Simulation summary

1. an isolated pair of neutral Ag and Tl atoms, lowest electronic state found, classical scattering by the repulsive part of the potential, by centre-of-mass energy: scalar-relativistic LDA (remark: not checked against measurements) momentum-transfer cross section at 100 eV 5.75 Å², momentum-transfer cross section at 300 eV 3.78 Å², momentum-transfer cross section at 1000 eV 2.17 Å², momentum-transfer cross section at 3000 eV 1.22 Å²
2. P + Rb system (two neutral atoms in free space), lowest electronic state found, classical scattering by the repulsive part of the potential, by centre-of-mass energy: scalar-relativistic MP2 (remark: not checked against measurements) momentum-transfer cross section at 100 eV 4.03 Å², momentum-transfer cross section at 300 eV 2.32 Å², momentum-transfer cross section at 1000 eV 1.09 Å², momentum-transfer cross section at 3000 eV 0.513 Å²